Calculated properties

| Formula | Space group | Functional | Remark | Result |
|---|---|---|---|---|
| tetragonal Ca₄Bi₂Te | I4̄2d | r2SCAN with spin–orbit coupling | The undoped crystal's own electrons and holes change the coefficient by 10 μV/K or more up to 10¹⁸ per cm³ at 900 K, and the second set's often at heavier doping and lower temperature too. Those values hang on the gap, and on giving electrons and holes the same relaxation time. r2SCAN usually makes a gap too narrow. HSE06 gives these bands a gap of 1.19 eV | undoped carriers of each sign (600 K) 7.3e+15 per cm³; undoped carriers of each sign (900 K) 3.9e+17 per cm³ |
| hexagonal KHgAs | P6₃/mmc | HSE06 with spin–orbit coupling | - | undoped carriers of each sign (300 K) 4.6e+17 per cm³; undoped carriers of each sign (600 K) 6.3e+18 per cm³; undoped carriers of each sign (900 K) 1.9e+19 per cm³ |
| rhombohedral cesium germanium tribromide | R3m | r2SCAN with spin–orbit coupling | - | undoped carriers of each sign (600 K) 9.6e+13 per cm³; undoped carriers of each sign (900 K) 9.8e+15 per cm³ |
| monoclinic selenium monosulfide | C2 | r2SCAN with spin–orbit coupling | - | undoped carriers of each sign (900 K) 1.8e+16 per cm³ |
| AuAlTe2 | Pccm | HSE06 with spin–orbit coupling | - | undoped carriers of each sign (900 K) 5.6e+15 per cm³ |
| rhombohedral arsenic selenide | R3̄m | r2SCAN with spin–orbit coupling | The undoped crystal's own electrons and holes change the coefficient by 10 μV/K or more up to 10¹⁸ per cm³ at 600 K and up to 10¹⁹ at 900 K, and the second set's often at heavier doping and lower temperature too. Those values, of which some even have their sign reversed, hang on the gap, and on giving electrons and holes the same relaxation time. r2SCAN usually makes a gap too narrow. HSE06 gives these bands a gap of 0.74 eV | undoped carriers of each sign (300 K) 4.9e+14 per cm³; undoped carriers of each sign (600 K) 3.3e+17 per cm³; undoped carriers of each sign (900 K) 4.5e+18 per cm³ |
| cubic ordered In₀.₁₂₅Ga₀.₈₇₅As | F4̄3m | HSE06 with spin–orbit coupling | - | undoped carriers of each sign (600 K) 4.6e+14 per cm³; undoped carriers of each sign (900 K) 2.4e+16 per cm³ |
| Ag2InAlTe4 | I-4 | HSE06 with spin–orbit coupling | - | undoped carriers of each sign (900 K) 5.3e+15 per cm³ |
| Mg2SnSiAs4 | I-4 | r2SCAN with spin–orbit coupling | - | undoped carriers of each sign (900 K) 5.4e+15 per cm³ |
| Pt2Si | P-62m | r2SCAN with spin–orbit coupling | The undoped crystal's own electrons and holes change the coefficient by 10 μV/K or more up to 10²¹ per cm³ at 300 K, up to 10²¹ at 600 K and up to 10²¹ at 900 K, and the second set's often at heavier doping and lower temperature too. Those values hang on the overlap, and on giving electrons and holes the same relaxation time. HSE06 gives these bands no gap | undoped carriers of each sign (300 K) 1.8e+21 per cm³; undoped carriers of each sign (600 K) 1.9e+21 per cm³; undoped carriers of each sign (900 K) 1.9e+21 per cm³ |
| Cd5ZnO6 | C2/m | r2SCAN with spin–orbit coupling | The undoped crystal's own electrons and holes change the coefficient by 10 μV/K or more up to 10¹⁹ per cm³ at 300 K, up to 10²⁰ at 600 K and up to 10²⁰ at 900 K, and the second set's often at heavier doping and lower temperature too. Those values, of which some even have their sign reversed, hang on the gap, and on giving electrons and holes the same relaxation time. r2SCAN usually makes a gap too narrow. HSE06 gives these bands a gap of 1.02 eV | undoped carriers of each sign (300 K) 4.7e+17 per cm³; undoped carriers of each sign (600 K) 8.2e+18 per cm³; undoped carriers of each sign (900 K) 2.6e+19 per cm³ |
| orthorhombic SrCuScSeS₂ | Cmcm | r2SCAN with spin–orbit coupling | The undoped crystal's own electrons and holes change the coefficient by 10 μV/K or more up to 10¹⁸ per cm³ at 900 K, and the second set's often at heavier doping and lower temperature too. Those values hang on the gap, and on giving electrons and holes the same relaxation time. r2SCAN usually makes a gap too narrow. HSE06 gives these bands a gap of 1.68 eV | undoped carriers of each sign (600 K) 3.9e+15 per cm³; undoped carriers of each sign (900 K) 2.4e+17 per cm³ |
| orthorhombic Sr₄SbNTe | Cmcm | HSE06 with spin–orbit coupling | - | undoped carriers of each sign (600 K) 6.2e+14 per cm³; undoped carriers of each sign (900 K) 4.5e+16 per cm³ |
| hexagonal W₃Te₂Se₄ | P6̄m2 | HSE06 with spin–orbit coupling | - | undoped carriers of each sign (600 K) 4e+16 per cm³; undoped carriers of each sign (900 K) 9.1e+17 per cm³ |
| rhombohedral As₂Te₂Se | R3̄m | r2SCAN with spin–orbit coupling | The undoped crystal's own electrons and holes change the coefficient by 10 μV/K or more up to 10¹⁸ per cm³ at 600 K and up to 10¹⁹ at 900 K, and the second set's often at heavier doping and lower temperature too. Those values, of which some even have their sign reversed, hang on the gap, and on giving electrons and holes the same relaxation time. r2SCAN usually makes a gap too narrow. HSE06 gives these bands a gap of 0.62 eV | undoped carriers of each sign (300 K) 1.5e+15 per cm³; undoped carriers of each sign (600 K) 4.8e+17 per cm³; undoped carriers of each sign (900 K) 5.6e+18 per cm³ |
| tetragonal Zn₂SnSiP₄ | I4̄ | r2SCAN with spin–orbit coupling | - | undoped carriers of each sign (900 K) 1e+16 per cm³ |
| monoclinic bismuth disulfide | P2₁ | r2SCAN with spin–orbit coupling | The undoped crystal's own electrons and holes change the coefficient by 10 μV/K or more up to 10¹⁸ per cm³ at 600 K and up to 10¹⁹ at 900 K, and the second set's often at heavier doping and lower temperature too. Those values, of which some even have their sign reversed, hang on the gap, and on giving electrons and holes the same relaxation time. r2SCAN usually makes a gap too narrow. HSE06 gives these bands a gap of 0.96 eV | undoped carriers of each sign (600 K) 9.7e+16 per cm³; undoped carriers of each sign (900 K) 2.1e+18 per cm³ |
| tetragonal HfGa₂ | I4₁/amd | r2SCAN with spin–orbit coupling | The undoped crystal's own electrons and holes change the coefficient by 10 μV/K or more up to 10²¹ per cm³ at 300 K, up to 10²¹ at 600 K and up to 10²¹ at 900 K, and the second set's often at heavier doping and lower temperature too. Those values hang on the overlap, and on giving electrons and holes the same relaxation time. HSE06 gives these bands no gap | undoped carriers of each sign (300 K) 3.4e+21 per cm³; undoped carriers of each sign (600 K) 3.4e+21 per cm³; undoped carriers of each sign (900 K) 3.5e+21 per cm³ |
| Na3As-type sodium phosphide | - | r2SCAN with spin–orbit coupling | The undoped crystal's own electrons and holes change the coefficient by 10 μV/K or more up to 10¹⁸ per cm³ at 900 K, and the second set's often at heavier doping and lower temperature too. Those values hang on the gap, and on giving electrons and holes the same relaxation time. r2SCAN usually makes a gap too narrow. HSE06 gives these bands a gap of 1.08 eV | undoped carriers of each sign (600 K) 4.1e+15 per cm³; undoped carriers of each sign (900 K) 1.9e+17 per cm³ |
| RhAsP | P21/c | r2SCAN with spin–orbit coupling | The undoped crystal's own electrons and holes change the coefficient by 10 μV/K or more up to 10¹⁸ per cm³ at 600 K and up to 10¹⁹ at 900 K, and the second set's often at heavier doping and lower temperature too. Those values hang on the gap, and on giving electrons and holes the same relaxation time. r2SCAN usually makes a gap too narrow. HSE06 gives these bands a gap of 0.87 eV | undoped carriers of each sign (300 K) 5.1e+14 per cm³; undoped carriers of each sign (600 K) 5.9e+17 per cm³; undoped carriers of each sign (900 K) 8.5e+18 per cm³ |
| AlB2-type hafnium diboride | - | r2SCAN with spin–orbit coupling | The undoped crystal's own electrons and holes change the coefficient by 10 μV/K or more up to 10²¹ per cm³ at 300 K, up to 10²¹ at 600 K and up to 10²¹ at 900 K, and the second set's often at heavier doping and lower temperature too. Those values, of which some even have their sign reversed, hang on the overlap, and on giving electrons and holes the same relaxation time. r2SCAN can close a real gap. HSE06 gives these bands no gap | undoped carriers of each sign (300 K) 1.4e+21 per cm³; undoped carriers of each sign (600 K) 1.4e+21 per cm³; undoped carriers of each sign (900 K) 1.4e+21 per cm³ |
| tetragonal In₄GeS₃ | I4/mmm | HSE06 with spin–orbit coupling | - | undoped carriers of each sign (300 K) 4.2e+21 per cm³; undoped carriers of each sign (600 K) 4.3e+21 per cm³; undoped carriers of each sign (900 K) 4.3e+21 per cm³ |
| hexagonal titanium(IV) sulfide | P6₃mc | r2SCAN with spin–orbit coupling | The undoped crystal's own electrons and holes change the coefficient by 10 μV/K or more up to 10¹⁸ per cm³ at 300 K, up to 10²⁰ at 600 K and up to 10²⁰ at 900 K, and the second set's often at heavier doping and lower temperature too. Those values hang on the gap, and on giving electrons and holes the same relaxation time. r2SCAN usually makes a gap too narrow. HSE06 gives these bands a gap of 0.68 eV | undoped carriers of each sign (300 K) 8.8e+17 per cm³; undoped carriers of each sign (600 K) 2e+19 per cm³; undoped carriers of each sign (900 K) 8e+19 per cm³ |
| orthorhombic potassium monophosphide | P2₁2₁2₁ | r2SCAN with spin–orbit coupling | - | undoped carriers of each sign (900 K) 3.2e+16 per cm³ |
| trigonal InSiSe₃ | P3̄1m | r2SCAN with spin–orbit coupling | - | undoped carriers of each sign (900 K) 2.6e+16 per cm³ |
| orthorhombic Sr₃As₄ | Fdd2 | r2SCAN with spin–orbit coupling | The undoped crystal's own electrons and holes change the coefficient by 10 μV/K or more up to 10¹⁸ per cm³ at 600 K and up to 10¹⁹ at 900 K, and the second set's often at heavier doping and lower temperature too. Those values, of which some even have their sign reversed, hang on the gap, and on giving electrons and holes the same relaxation time. r2SCAN usually makes a gap too narrow. HSE06 gives these bands a gap of 1.12 eV | undoped carriers of each sign (600 K) 4.9e+16 per cm³; undoped carriers of each sign (900 K) 1.6e+18 per cm³ |
| tetragonal silver indium diselenide | - | r2SCAN with spin–orbit coupling | The undoped crystal's own electrons and holes change the coefficient by 10 μV/K or more up to 10¹⁸ per cm³ at 600 K and up to 10¹⁹ at 900 K, and the second set's often at heavier doping and lower temperature too. Those values, of which some even have their sign reversed, hang on the gap, and on giving electrons and holes the same relaxation time. r2SCAN usually makes a gap too narrow. HSE06 gives these bands a gap of 0.90 eV | undoped carriers of each sign (300 K) 1.8e+15 per cm³; undoped carriers of each sign (600 K) 2.5e+17 per cm³; undoped carriers of each sign (900 K) 1.9e+18 per cm³ |
| cubic LiMg₂Tl | Fm3̄m | r2SCAN with spin–orbit coupling | The undoped crystal's own electrons and holes change the coefficient by 10 μV/K or more up to 10²¹ per cm³ at 300 K, up to 10²¹ at 600 K and up to 10²¹ at 900 K, and the second set's often at heavier doping and lower temperature too. Those values, of which some even have their sign reversed, hang on the overlap, and on giving electrons and holes the same relaxation time. r2SCAN can close a real gap. HSE06 gives these bands no gap | undoped carriers of each sign (300 K) 1.4e+21 per cm³; undoped carriers of each sign (600 K) 1.4e+21 per cm³; undoped carriers of each sign (900 K) 1.5e+21 per cm³ |
| cubic Pt₃In₇ | Im3̄m | HSE06 with spin–orbit coupling | - | undoped carriers of each sign (300 K) 2.1e+21 per cm³; undoped carriers of each sign (600 K) 2.1e+21 per cm³; undoped carriers of each sign (900 K) 2.1e+21 per cm³ |
| tetragonal CuGa₃As₂Te₂ | P4̄m2 | HSE06 with spin–orbit coupling | - | undoped carriers of each sign (600 K) 5.2e+15 per cm³; undoped carriers of each sign (900 K) 1.8e+17 per cm³ |
| trigonal SrCa₂Te₃ | P3̄m1 | r2SCAN with spin–orbit coupling | - | undoped carriers of each sign (900 K) 1.9e+15 per cm³ |
| Zr2Al4C5 | R-3m | r2SCAN with spin–orbit coupling | The undoped crystal's own electrons and holes change the coefficient by 10 μV/K or more up to 10²¹ per cm³ at 300 K, up to 10²¹ at 600 K and up to 10²¹ at 900 K, and the second set's often at heavier doping and lower temperature too. Those values, of which some even have their sign reversed, hang on the overlap, and on giving electrons and holes the same relaxation time. r2SCAN can close a real gap. HSE06 gives these bands no gap | undoped carriers of each sign (300 K) 1.3e+21 per cm³; undoped carriers of each sign (600 K) 1.3e+21 per cm³; undoped carriers of each sign (900 K) 1.4e+21 per cm³ |